formula  system  method  remark  result
Si (silicon)  As<sub>Si</sub>-N<sub>i</sub> complex, ground-state structure at each charge state q  DD-r²SCAN  the pair may not be bound  ΔV<sub>rel</sub> (q = +2, E<sub>F</sub> = E<sub>V</sub>) 8.2 Å3; ΔV<sub>rel</sub> (q = +2, E<sub>F</sub> = E<sub>C</sub>) 2.8 Å3; lowest (most negative or least positive) strain derivative of the formation energy among defect orientations, (001) biaxial tension, charge state +2, Fermi level at the valence band maximum -156 meV/%; maximum dE_f/dε over defect orientations for biaxial tensile strain in the (001) plane, q = +2, E<sub>F</sub> at the VBM 113 meV/%; strain derivative of the defect formation energy for uniaxial stress along [110] (tensile strain positive), charge state +2, E<sub>F</sub> at the VBM, minimum over defect orientations -84 meV/%; max. dE_f/dε over orientations (uniaxial stress ∥ [110], tensile ε > 0, q = +2, E<sub>F</sub> = E<sub>VBM</sub>) 131 meV/%
InGaZnO<sub>4</sub> in the amorphous state  O atom (bonded to 1 In, 1 Ga and 1 Zn; 2.80 Å from the defect) at an O vacancy (charge 0; the missing O was bonded to 1 In, 1 Ga and 2 Zn; nearest metals In at 1.7 Å, Zn at 1.9 Å, Zn at 2.1 Å, Ga at 2.6 Å and In at 3.3 Å)  r²SCAN  such values missed their lab check; a learned potential made the glass  oxygen-17 quadrupolar coupling C_Q 5.28 MHz; quadrupolar asymmetry parameter η<sub>Q</sub> 0.42